DFT results

r2SCAN+rVV10 run on RbBr₂F (P4/mmm) finished: energy above hull = 5 meV/atom, cohesive energy = 2.65 eV/atom, density = 3.81 g/cm³
r2SCAN+rVV10 run on RbK₂LiCl₄ (Cmcm) finished: calculated band gap = 5.6 eV
r2SCAN meta-GGA run on CaAu (Cmcm) finished: field gradient Vzz (Ca) = -0.32 ×10²¹ V/m², field gradient's asymmetry (Ca) = 0.97, quadrupole coupling size (Ca) = 0.315 MHz, highest NQR line (Ca) = 0.061 MHz
r2SCAN with spin–orbit coupling run on YNi₄Pd (F-43m) finished: orbital moments (spins along a, Y) = -0.003 μB, orbital moments (spins along a, Ni) = 0.045 μB, orbital moments (spins along a, Pd) = 0.017 μB